Calculated properties

r2SCAN gives the (010) facet of Pd5Se4 in No. 14 (film 9.2 angstroms in thickness) a surface energy per unit area of 0.9 J/m2. r2SCAN predicts that the (11-20) facet of Mo3RuCo2Si3 in No. 156 (film 3.9 angstroms in thickness) has a calculated energy band gap of 0.0 eV. SOGGA11 gives Pd substituting for Co in CoAlSi in P21/m (1 in 12) (remark: doubtful: it includes the strain energy of another functional's geometry) a substitutional energy of 0.2 eV. SevenNet-l3i5 (machine-learned potential) gives TlCdAsBr6 in No. 149 a formation energy from the elements of -0.8 eV atom⁻¹. PET-OMat-S (machine-learned potential) predicts that Co4Ni2Pt3Cu in Cm has a formation energy from the elements of 0.0 eV atom⁻¹. MS-B86bl gives the (101) surface of Pt4Cu in I4/m (9.8 Å film) a work function Φ of 5.1 eV. HSE06 predicts that LaY2Mn4Sn4 in Immm (remark: doubtful: it includes the strain energy of another functional's geometry) has a ΔH_mix relative to La3Mn4Sn4 (Immm) and Y3Mn4Sn4 (Immm) of -14.67 meV/atom. MGGAC predicts that Sn incorporated on the Y sublattice in YSi2 in No. 191 (substituted fraction x = 1/8) has a density of states N(E) averaged over approximately EF ± 0.4 eV of 0.493 states/eV per atom. r²SCAN+D4 gives As substituting for Se in a sheet of Bi2S2Se (1 in 7) a work function Φ of 6.4 eV. r²SCAN+SOC predicts that the (10-10) facet of ScZr2N3 in No. 164 (film 11.1 angstroms in thickness) (remark: doubtful: it includes the strain energy of another functional's geometry) has a surface energy per unit area of 3.1 J/m2. AM05 predicts that Cr2AgS4 in No. 141 has a density of states N(E) averaged over approximately EF ± 0.4 eV of 0.453 states/eV per atom, a DOS spin polarization near EF of 79.87 % and a highest spin moment of any atom of 2.723 μB. PBEsol predicts that the (110) facet of cubic CaZrF6 (film 12.0 angstroms in thickness) has an electron affinity (EA) of 3.0 eV. r2SCAN predicts that a neutral Ag vacancy in Sc2MnAgC in P4/mmm (30-atom cell) (remark: not the ground state) has a density of states N(E) averaged over approximately EF ± 0.4 eV of 0.544 states/eV per atom, a DOS spin polarization near EF of -10.91 %, a total magnetic moment per cell of 17.49 μB and a highest spin moment of any atom of 3.287 μB. r2SCAN predicts that Co incorporated on the Cu sublattice (site 2 of 2) in BaCu3O4 in No. 65 (substituted fraction x = 1/12) has a total magnetic moment per cell of 5.994 μB and a highest spin moment of any atom of 2.330 μB. rMS-RPBEl predicts that a slab model of the (11-20) surface of VO (~9 Å thick) (remark: doubtful: the cells may be in different spin or electronic states, so their differences needn't come from the stated change) has a work function Φ of 2.8 eV. HSE06+D3(BJ) gives a sheet of Hf3TiTe8 in R-3m (2 layers) a calculated energy band gap of 0.0 eV. PBEsol predicts that the (110) facet of MgSnBi2 in No. 122 (film 11.9 angstroms in thickness) has an electron affinity (EA) of 4.3 eV. r2SCAN predicts that Pb incorporated on the Ge sublattice (4-fold site) in YPt2Ge2 in No. 67 (substituted fraction x = 1/12) (remark: doubtful: it relaxed to a cell whose proportions differ from the given one's by over 8%) has a density of states N(E) averaged over approximately EF ± 0.4 eV of 0.468 states/eV per atom. r2SCAN predicts that vanadium incorporated on the Ti sublattice in L12 TiIr3 (substituted fraction x = 1/8) has a lattice parameter a of 3.846 Å, an average distance from the dopant site to its 12 nearest neighbors of 2.695 Å and a volume change per atom of -0.403 %. HSE06 gives Hf substituting for Zn in chalcopyrite ZnSiAs2 in I-42d (25% Hf) (remark: doubtful: the run may have ended in a false, metastable or unconverged electronic or spin state) a total magnetic moment per cell of 0.250 μB and a highest spin moment of any atom of 0.026 μB. r²SCAN50 predicts that a neutral Cd interstitial in Cd2BiAsO6 in No. 36 (40-atom supercell) (remark: doubtful) has a calculated largest gap near EF of 3.588 eV. r2SCAN predicts that the (110) facet of HC2N3 in No. 36 (film 11.6 angstroms in thickness) has a surface energy per unit area of 0.3 J/m2. WC predicts that Cd incorporated on the Li sublattice (site 1 of 2) in Li2MgMnF6 in No. 146 (substituted fraction x = 1/8) (remark: doubtful: the moment doesn't fit the electron count, so bands are partly filled on this k-mesh) has a total magnetic moment per cell of 19.93 μB and a highest spin moment of any atom of 4.570 μB. DD-r²SCANH predicts that Pt incorporated on the Pd sublattice in ZrPd2O6 in No. 162 (substituted fraction x = 1/6) has a calculated largest gap near EF of 2.366 eV and a calculated energy gap between occupied and unoccupied states of 2.366 eV. HSE06 predicts that LaAuGa2 in No. 63 has a calculated energy band gap of 0.0 eV. WC predicts that a neutral H interstitial in NbWMo14 in P4/mmm (32-atom cell) has a density of states N(E) averaged over approximately EF ± 0.4 eV of 0.620 states/eV per atom. HSE06 gives Cu incorporated on the Mg sublattice (site 1 of 4) in Ca3Mg8La in No. 160 (substituted fraction x = 1/32) a density of states N(E) averaged over approximately EF ± 0.4 eV of 0.601 states/eV per atom. r2SCAN predicts that O incorporated on the S sublattice in Ti5As2S in No. 55 (substituted fraction x = 1/4) has a density of states N(E) averaged over approximately EF ± 0.4 eV of 0.686 states/eV per atom. PBEsol+DMFT gives Ni2CuAg5Al2 in Pm a largest persistent d-electron local moment in the paramagnet of 0.417 μB, a largest instantaneous d-shell moment m_inst of 1.012 μB and a mass enhancement m*/m of 2.032. M06-SX predicts that Ta incorporated on the Ti sublattice in ZrTiMoCu in No. 216 (substituted fraction x = 1/8) has a density of states N(E) averaged over approximately EF ± 0.4 eV of 0.535 states/eV per atom. HSE06 gives a neutral Ga-site vacancy (site 2 of 2) in Mg3Ga2SnO8 in No. 8 (pure-element reservoirs, 28-atom supercell) a defect formation enthalpy ΔHf of 9.8 eV. r²SCAN+SOC predicts that the (100) facet of TaNbSn in No. 107 (film 8.8 angstroms in thickness) has a calculated energy band gap of 0.0 eV.